Computed values

Formula, Space group, System, Functional, Remark, Result
lanthanum zinc arsenide (LaZn₃As₃), Pnma, Zr_La defect, r2SCAN with HSE06 band edges, further charges may be stable, no. of unpaired electrons for defect charge +1 0.00; no. of unpaired electrons for defect charge 0 1
Pb5Ti5O14, P1, interstitial H, r2SCAN with HSE06 band edges, further charges may be stable, no. of unpaired electrons for defect charge +1 0.00; no. of unpaired electrons for defect charge 0 1
CaSe₂O₅, Pbca, Na_Ca defect, r2SCAN with HSE06 band edges, -, no. of unpaired electrons for defect charge +2 1; no. of unpaired electrons for defect charge +1 0.00; no. of unpaired electrons for defect charge 0 1; no. of unpaired electrons for defect charge -1 0.00
magnesium arsenide (MgAs₄), P4₁2₁2, "Te_As defect, site 8b, x/a = 0.02, y/b = 0.9, z/c = 0.13", r2SCAN with HSE06 band edges, further charges may be stable, no. of unpaired electrons for defect charge +1 0.00; no. of unpaired electrons for defect charge 0 1
zinc-blende GaSb, F-43m, interstitial Co, r2SCAN+rVV10 with HSE06 band edges, further charges may be stable, no. of unpaired electrons for defect charge +1 2
BeTe, F-43m, F on Te's site, r2SCAN with HSE06 band edges, -, no. of unpaired electrons for defect charge +1 0.00; no. of unpaired electrons for defect charge 0 1; no. of unpaired electrons for defect charge -1 0.00; no. of unpaired electrons for defect charge -2 1
scheelite-type CaZnF₄, -, Fᵢ defect, r2SCAN with HSE06 band edges, further charges may be stable, no. of unpaired electrons for defect charge 0 1; no. of unpaired electrons for defect charge -1 0.00
Ba2TiSi2O8, P4bm, "O vacancy, site 2a at 0 0 0.78", r2SCAN with HSE06 band edges, further charges may be stable, no. of unpaired electrons for defect charge +2 0.00; no. of unpaired electrons for defect charge +1 1; no. of unpaired electrons for defect charge 0 0.00
sulvanite-type Cu₃VTe₄, -, Hᵢ defect, r2SCAN+rVV10 with HSE06 band edges, -, no. of unpaired electrons for defect charge +1 0.00; no. of unpaired electrons for defect charge 0 1; no. of unpaired electrons for defect charge -1 0.00
2H-WS₂, -, Mg_W defect, r2SCAN+rVV10 with HSE06 band edges, further charges may be stable, no. of unpaired electrons for defect charge 0 2
barium titanium oxide (Ba₄Ti₃O₁₀), Fmm2, "K_Ba defect, crystallographic site 8c, frac. coords. [0, 0.2, 0.0]", r2SCAN with HSE06 band edges, -, no. of unpaired electrons for defect charge +1 0.00; no. of unpaired electrons for defect charge 0 1; no. of unpaired electrons for defect charge -1 0.00
GeS₂, I4̄2d, Co_Ge defect, r2SCAN with HSE06 band edges, -, no. of unpaired electrons for defect charge +1 0.00; no. of unpaired electrons for defect charge 0 3; no. of unpaired electrons for defect charge -1 4; no. of unpaired electrons for defect charge -2 3; no. of unpaired electrons for defect charge -3 4
monoclinic HfO₂, -, Agᵢ defect, r2SCAN with HSE06 band edges, further charges may be stable, no. of unpaired electrons for defect charge +3 0.00; no. of unpaired electrons for defect charge +2 1; no. of unpaired electrons for defect charge +1 0.00; no. of unpaired electrons for defect charge -1 0.00
luzonite-type In₀.₂₅Ga₀.₇₅P, -, P_Ga defect, r2SCAN with HSE06 band edges, -, no. of unpaired electrons for defect charge +2 0.00; no. of unpaired electrons for defect charge +1 1; no. of unpaired electrons for defect charge 0 0.00; no. of unpaired electrons for defect charge -1 1; no. of unpaired electrons for defect charge -2 0.00
cubic InAs, F4̄3m, Sn_As defect, r2SCAN+rVV10 with HSE06 band edges, further charges may be stable, no. of unpaired electrons for defect charge 0 1
silver magnesium tin sulfide (Ag₂MgSnS₄), P4̄2m, Mg_Sn defect, r2SCAN with HSE06 band edges, further charges may be stable, no. of unpaired electrons for defect charge 0 2; no. of unpaired electrons for defect charge -1 1; no. of unpaired electrons for defect charge -2 0.00
molybdenum telluride (MoTe₂), P6̄m2, Hᵢ defect, r2SCAN+rVV10 with HSE06 band edges, -, no. of unpaired electrons for defect charge +1 0.00; no. of unpaired electrons for defect charge 0 1; no. of unpaired electrons for defect charge -1 0.00
strontium zinc bismuth phosphide (Sr₂ZnBiP), P2₁/m, C_P defect, r2SCAN+rVV10 with HSE06 band edges, -, no. of unpaired electrons for defect charge 0 1; no. of unpaired electrons for defect charge -1 0.00
In₂Se₂S, I4₁md, N_Se defect, r2SCAN+rVV10 with HSE06 band edges, -, no. of unpaired electrons for defect charge +1 0.00; no. of unpaired electrons for defect charge 0 1; no. of unpaired electrons for defect charge -1 0.00
ordered Cd₀.₅Zn₀.₅GeP₂, I4̄, V_P defect, r2SCAN with HSE06 band edges, -, no. of unpaired electrons for defect charge +1 0.00; no. of unpaired electrons for defect charge 0 1; no. of unpaired electrons for defect charge -1 0.00
Ba₂Si₃O₈, P2₁, "N_O defect, 2a site at (0.5, 0.36, 0.71)", r2SCAN with HSE06 band edges, -, no. of unpaired electrons for defect charge +1 0.00; no. of unpaired electrons for defect charge 0 1; no. of unpaired electrons for defect charge -1 0.00
zinc-blende CdTe, F4̄3m, Ni_Cd defect, r2SCAN+rVV10 with HSE06 band edges, further charges may be stable, no. of unpaired electrons for defect charge 0 2; no. of unpaired electrons for defect charge -1 1
chalcopyrite CdSiSb₂, -, Siᵢ defect, r2SCAN+rVV10 with HSE06 band edges, -, no. of unpaired electrons for defect charge +2 0.00; no. of unpaired electrons for defect charge 0 0.00; no. of unpaired electrons for defect charge -1 1; no. of unpaired electrons for defect charge -2 0.00
cubic AlSb, -, Sb_Al defect, r2SCAN+rVV10 with HSE06 band edges, -, no. of unpaired electrons for defect charge +2 0.00; no. of unpaired electrons for defect charge +1 1; no. of unpaired electrons for defect charge 0 0.00; no. of unpaired electrons for defect charge -1 1